Calculated properties

RPBE gives Os (hcp) bicrystal with a (11-21) symmetric tilt boundary, rotation axis [1-100] (remark: the same calculation in r2SCAN missed its lab check) a grain boundary energy of 1.193 J m-2.
r2SCAN gives ZrO2 in the polar orthorhombic Pca2_1 phase (monodomain (101) film at a biaxial strain of -3%, Voigt axes set with 1 on the long axis and 3 on the polarization vector counted from the fluorite structure) (remark: not checked against measurements) a d33,eff of a clamped film along the film normal of -8.97 pm/V.
HSE06 + transition-state theory with a kT/h prefactor predicts that an undercoordinated Si atom with three O neighbours near the interface in model 2 of SiO2 on Si(001) (2.6 Å into the amorphous SiO2 from interface 1, total charge 0, reaction: Si-H + H2O → Si-OH + H2) (remark: one path at one site in one model; not checked against measurements) has a log10 kf (kf in s⁻¹, ZPE-corrected) at 125 °C of -9.2 and a log10 kf (kf in s⁻¹, ZPE-corrected) at 400 °C of 0.0.
PBEsol + Boltzmann transport with a constant mean free path predicts that tetragonal CaAu2Ge2 [I4/mmm] (at the r2SCAN equilibrium geometry) (remark: not checked against measurements) has an orbital contribution to the transverse MR ratio (3-axis avg., B·λ = 100 T·nm) of 1.0 %, an orbital contribution to the transverse MR ratio (3-axis avg., B·λ = 1000 T·nm) of 26 %, an orbital Δρ/ρ (B ∥ I, three-axis average, Bℓ = 100 T nm) of 0.25 % and an orbital Δρ/ρ (B ∥ I, three-axis average, Bℓ = 1000 T nm) of 7.8 %.
ωB97M-V//ωB97X-D3(BJ) gives gaseous Ga(CF3) (name: (trifluoromethyl)gallium) an E(cation//cation) − E(cation//neutral) of -0.68 eV and an energy change of the anion on relaxation from the neutral geometry of -0.08 eV.
r2SCAN ΔSCF predicts that a Ga atom (neighbours O at 1.81, 1.85 and 1.99 Å; H at 1.55 Å; nearest metal Zn at 2.70 Å; 1.55 Å from the defect) at interstitial H (charge -1; as H on metal; nearest metals Ga at 1.6 Å, Zn at 3.0 Å, In at 3.0 Å, Zn at 3.1 Å and Ga at 3.2 Å) in a-InGaZnO4 obtained at a quenching rate of 270 K ps⁻¹ (remark: not checked against measurements; a learned potential made the glass; usually not the lowest form at this charge; includes a lasting rearrangement of the glass; without the cell's charged background, about 0.2 eV higher per unit of positive charge) has a Ga 2p BE shift vs. mean Ga BE of the defect-free film of -0.21 eV.
PBE0-D3(BJ)//ωB97X-D3(BJ) predicts that the gas-phase dissociative ionization e⁻ + BMe3(AsH3) → BMe2(AsH3) + CH3⁺ + 2 e⁻ (remark: not checked against measurements) has a thermodynamic energy threshold E_thr at 0 K of 13.72 eV.
r2SCAN gives vacancy-compensated Y-doped Pca2₁ HfO2, Y on 6.25% of cation sites and vacancies on 1.56% of O sites (film orientation (001), biaxial strain -2%, alloy model: one Hf30Y2O63 SQS, domain state: single, tensor axes: 1 = long axis, 3 = P direction from the fluorite reference) (remark: not checked against measurements) a piezoelectric coefficient e33 of -0.66 C m⁻², a piezoelectric coefficient e31 of -0.79 C m⁻², a piezoelectric coefficient e32 of -1.39 C m⁻², a piezoelectric coefficient e15 of -0.02 C m⁻² and a piezoelectric coefficient e24 of 0.74 C m⁻².